Computed values

- K2NaNbSe4 (#121): DFT (LDA) (remark: doubtful: it includes the strain energy of another functional's geometry) ΔH_f -1.0 eV/atom
- Sr4Bi2O (100) (#107), 12.4 Å thick: DFT-r2SCAN work function Φ 3.0 eV
- CaAuBiSe3 (100) (#11), 15.1 Å thick: DFT (LDA) computed band gap E_g 0.4 eV
- ZrIrNiAl (#216): DFT-PBEsol mean density of states in a window of roughly ±0.2 eV centred on E_F 0.650 states/eV per atom, mean Fermi velocity ⟨v_F⟩ 3.955 10⁵ m/s, Voigt–Reuss–Hill shear modulus 40.85 GPa, Hill-averaged Young's modulus 114.5 GPa, C11 219.7 GPa, C12 182.0 GPa
- gallium monoselenide (GaSe), S-for-Se substitution (site 1 of 3) in a sheet, 1 out of 18: HSEsol ionization energy 6.1 eV
- SrMgZnGe2 (#119), neutral Mg monovacancy, 25 atoms/cell: optB88-vdW mean density of states in a window of roughly ±0.4 eV centred on E_F 0.270 states/eV per atom
- Cs3H2F (#139): DFT-PBEsol Debye characteristic temperature from elastic data 157.3 K
- Nb3Co2RuSi3 (Amm2): optB88-vdW total magnetic moment per atom 0.0 Bohr magnetons per atom
- Sc8C3NS3 (#166): DFT (LDA) (remark: doubtful: the average over energy may be far from the value at the Fermi level itself, and can even change the other way) mean density of states in a window of roughly ±0.4 eV centred on E_F 0.363 states/eV per atom
- Sn2GeS2Se4 (#12): SCAN+rVV10 m_e* 0.29 m_0
- CdHgTe2 (#122), Pb-for-Cd substitution, 1 out of 8: DFT-r2SCAN lattice constant a 6.643 angstrom, cell parameter along the c axis 13.12 angstrom, ⟨d_NN⟩ (dopant site, 4-fold coordination) 3.088 angstrom, relative change in volume per atom 2.136 %
- Co8Si (110) (#139), 15.6 Å thick: DFT-r2SCAN E_surf 2.5 J m-2
- TiMo2Al2 (P4/mbm), neutral B interstitial, 30-atom cell: DFT-PBEsol mean density of states in a window of roughly ±0.4 eV centred on E_F 0.524 states/eV per atom
- Nb3WV2C6 (#6), Mo-for-Nb substitution (site 3 of 3), 1 out of 6: rMS-RPBEl mean density of states in a window of roughly ±0.4 eV centred on E_F 0.430 states/eV per atom
- Sr2Pd3Ge (R-3m): DFT-r2SCAN lattice constant a 5.766 angstrom, cell parameter along the c axis 12.73 angstrom
- Ta4W5Mo (#123), Zr-for-Ta substitution (site 1 of 2), 1 out of 16: SG4 mean density of states in a window of roughly ±0.4 eV centred on E_F 0.637 states/eV per atom
- InGaAl4P6 (P3m1), neutral Al vacancy (site 2 of 4), 36-atom cell: HSEsol computed largest E_g near the Fermi energy 0.864 eV, net magnetic moment of the simulation cell (spin only) 2.991 μB, largest local spin magnetic moment μ_spin 0.316 μB
- InGeS3, neutral Ge antisite on the S site (site 3 of 3) in a sheet, 30 atoms/cell: DFT (LDA) (remark: doubtful) conduction band minimum below the vacuum level 4.8 eV
- SrZnIn2Sn (#107): r2SCAN+D3(BJ) volume 26 Å3/atom
- delafossite AgAlO2 (R-3m), (10-10) surface, 5.8 Å film: AM05 work function Φ 5.6 eV
- CsRbTeSe (#156), neutral Se antisite on the Te site, 36 atoms/cell: DFT-PBEsol average outward movement of the atoms coordinating the defect site -0.063 angstrom, maximum host-atom displacement 0.123 angstrom
- Cs2SnCl2At2 (#139): DFT-r2SCAN hole effective mass (harmonic mean over directions) 0.330 m_0
- MoIr (110) (#123), 9.7 Å thick: r2SCAN+D3(BJ)-ATM work function Φ 4.6 eV
- NbRu3Ni2Al4 (010) (#38), 6.3 Å thick: DFT-PBEsol mean density of states in a window of roughly ±0.2 eV centred on E_F 0.670 states/eV per atom
- MnPt4Ni5 (P4/m), (101) surface, 9.2 Å film: DFT-r2SCAN work function Φ 4.7 eV
- Y3RuIn3Ge2 (10-10) (#189), 6.3 Å thick: MS0 work function Φ 3.4 eV
- YCuSnS3 (Ama2): DFT-r2SCAN ΔH_f -1.2 eV/atom
- BaSrNiPtPb6 (#38): DFT-r2SCAN avg. distance from Ni to its 5 NNs 2.640 angstrom
- Ti2TaNbAl12 (#123): DFT-HSE06 bulk elastic modulus 126 GPa
- In5AlAs4Sb2 (#1), neutral As antisite on the In site (site 1 of 5), 24 atoms per supercell, pure elements as reference: r2SCAN+SOC (remark: doubtful: it includes the strain energy of another functional's geometry) formation energy E_f 1.9 eV
- InAlTe2 (11-20) (#160), 6.1 Å thick: DFT-HSE06 (remark: doubtful: this k-mesh is coarse for a metal) ionization energy 4.8 eV
- Zr2B (#166), S-for-B substitution, 1 out of 8: AM05 mean density of states in a window of roughly ±0.4 eV centred on E_F 0.747 states/eV per atom